Calculated properties

Co2AlInO8 (space group No. 2) (spin-unpolarized) was studied in PBEsol, where its density of states within about 0.4 eV of the Fermi level equals 0.830 states/eV per atom and its energy relative to the ferromagnetic start equals 135.1 meV per Co atom.

Within BLYP, HNiOCl (space group No. 8) (parallel spin configuration) is found to have a largest spin moment on one atom of 1.537 μB.

Within PBEsol, UCo5Si3 (space group P4/mmm) (+1.5% biaxial strain in the (001) plane) is found to have a net magnetic moment of 0.62 μB per atom.

CoPd5 (space group No. 155) (-1% biaxial strain parallel to (0001)) was studied in PBEsol, where its volume equals 14.0 Å³ per atom.

Within GLLB-SC, PtSiS (space group Pca21) is found to have a hole mass (harmonic mean over directions) of 0.403 m_e.

Within r²SCAN+D3(BJ), Hf2Ti2SnS10 (space group No. 12) (under biaxial strain of +2.4% in the (100) plane, other dimensions fixed) is found to have a mean electron effective mass of 0.85 electron masses.

Within r2SCAN, BiSbO4 (space group I41/amd) is found to have a bulk modulus of 121 GPa.

Ge3Si2C (space group Cm) (at 12 GPa) was studied in r2SCAN, where its lattice constant a equals 11.94 Å, its lattice constant b equals 3.499 Å, its lattice constant c equals 5.067 Å, its density equals 4.953 g/cm³, its mean distance to the nearest neighbour equals 2.075 Å and its shortest distance from Ge to its first shell of neighbours equals 1.965 Å.

Within HISS, TaWC2 (space group No. 44) is found to have a calculated band gap of 0.00 eV.

Ru4PdGa5 (space group No. 123) was studied in PBEsol (remark: without LO-TO splitting), where its highest zone-center phonon frequency equals 230 cm⁻¹.

AsGaCl6 (space group No. 148) was studied in r2SCAN, where its bulk modulus equals 36 GPa.

Within HSE06, Pb3Cd2S5 (space group I4/mmm) (+0.75% biaxial strain in the (100) plane) is found to have a calculated band gap of 1.12 eV.